Within DFT (PBEsol), a neutral As-site vacancy (VAs) (next to 3 Mo and 1 Nb) in monoclinic MoNbAs3 in C2/m (supercell size: 30 atoms) is found to have a density of states within about 0.4 eV of the Fermi level of 0.499 states/eV per atom. Within PBEsol+SOC, Rh4Co in C2/m is found to have a density of states within about 0.4 eV of the Fermi level of 1.342 states/eV per atom, a largest spin moment on one atom of 1.664 μB and a largest orbital moment on one atom, in size of 0.075 μB. Within AM05, monoclinic Ag5Cu3 in Cm is found to have a density of states within about 0.4 eV of the Fermi level of 0.284 states/eV per atom. Cu replacing Ag (CuAg) (next to 10 Ag and 2 Sn) in rhombohedral Ag5Sn in R32 (substitution level 1/20) was studied in DFT (r2SCAN), where its density of states within about 0.4 eV of the Fermi level equals 0.271 states/eV per atom. Within DFT (r2SCAN), Cl replacing O (ClO) (site 11 of 12) in monoclinic Fe9Al15O32 in C2/m (substitution level 1/32) (remark: not the ground state) is found to have a density of states within about 0.4 eV of the Fermi level of 0.165 states/eV per atom, a spin polarisation near the Fermi level of -100 %, a net spin moment of the cell of 36 μB and a largest spin moment on one atom of 3.615 μB. Within DFT (PBEsol), a neutral C-site vacancy (VC) (next to 6 Nb) in hexagonal Nb2WAlC2 in P63mc (supercell size: 48 atoms) is found to have a density of states within about 0.4 eV of the Fermi level of 0.405 states/eV per atom. Within DFT (r2SCAN), a neutral Rh antisite on the Fe site (RhFe) in tetragonal SrFeRhAs2 in I-4m2 (supercell size: 25 atoms) is found to have a density of states within about 0.4 eV of the Fermi level of 0.459 states/eV per atom. trigonal Ba2SrFe2PbO9 in P-3m1 was studied in TM, where its density of states within about 0.4 eV of the Fermi level equals 0.194 states/eV per atom, its spin polarisation near the Fermi level equals -4.26 % and its largest spin moment on one atom equals 3.224 μB. tetragonal Ti2MnIr2CuGa2 in P-4m2 was studied in OFR2, where its density of states within about 0.4 eV of the Fermi level equals 0.368 states/eV per atom. Within hybrid DFT (HSE06), neutral interstitial Ge (Ge_i) in monoclinic PdNi7Ge2Si6 in Pm (supercell size: 32 atoms) is found to have a density of states within about 0.4 eV of the Fermi level of 0.238 states/eV per atom. A neutral Cu-on-Mg antisite in MgPtCu4 in F-43m (24-atom cell) was studied in HSE12, where its density of states within about 0.4 eV of the Fermi level equals 0.253 states/eV per atom. As replacing Sn (AsSn) (site 2 of 3) in orthorhombic Ca2RhIr3Sn4 in C222 (substitution level 1/12) was studied in BEEF-vdW, where its density of states within about 0.4 eV of the Fermi level equals 0.506 states/eV per atom. Within hybrid DFT (HSE06), Zn substituting for Cd in BaPt2Cd4 in P42/mnm (1 in 16) is found to have a density of states within about 0.4 eV of the Fermi level of 0.313 states/eV per atom. Within DFT (PBEsol), Hg replacing Ag (HgAg) in orthorhombic YbAgSe2 in P212121 (substitution level 1/8) (remark: doubtful: two programs disagree under PBEsol) is found to have a density of states within about 0.4 eV of the Fermi level of 3.096 states/eV per atom. orthorhombic Hf4PtGa3 in Pmm2 was studied in DFT (PBEsol), where its density of states within about 0.4 eV of the Fermi level equals 0.588 states/eV per atom. Within WC, Ge replacing Si (GeSi) (site 1 of 3) in tetragonal Co2Ni3Si10 in I4/mmm (10% Ge-doped) is found to have a density of states within about 0.4 eV of the Fermi level of 0.190 states/eV per atom.